Calculations on the reaction O-H* + Mo(cht)(CO)3 → O-Mo(CO)3(cht·H)* (Mo(cht)(CO)3 = tricarbonyl(cycloheptatriene)molybdenum) on amorphous SiO2 surface with an OH density of 4.1 nm⁻² (1.45 nm² cell, gas at 10 Pa) with transition-state theory on rev-vdW-DF2//r2SCAN+rVV10 (remark: this method missed its lab check on sticking probabilities; a lower path may exist; one patch of a glass that a learned potential made; the product can fall back, so it assumes a further step that takes 1 s; the slab has a lower form) yield a base-10 logarithm of the per-site net rate in s⁻¹ at 150 °C, assuming no competing reactions of -3.4, a base-10 logarithm of the per-site net rate in s⁻¹ at 250 °C, assuming no competing reactions of -5.5, a base-10 logarithm of the per-site net rate in s⁻¹ at 350 °C, assuming no competing reactions of -6.8 and a base-10 logarithm of the per-site net rate in s⁻¹ at 450 °C, assuming no competing reactions of -7.8.
Calculations on the reaction TaCl5 → TaCl4* + Cl* at a full inhibitor layer of (dimethylamino)trimethylsilane (bound by SiMe3(NMe2) → SiC5H14N* + ½ H2; 2.0 per nm²), less one molecule per cell, on bare W(110) surface (1.48 nm² cell, gas at 10 Pa) with transition-state theory on rev-vdW-DF2//r2SCAN+rVV10 (remark: not checked against measurements; the product can fall back, so it assumes a further step that takes 1 s; with estimated vibrations) yield a base-10 logarithm of the per-site net rate in s⁻¹ at 250 °C, assuming no competing reactions of 2.5, a base-10 logarithm of the per-site net rate in s⁻¹ at 400 °C, assuming no competing reactions of 1.9 and a base-10 logarithm of the per-site net rate in s⁻¹ at 550 °C, assuming no competing reactions of 1.6.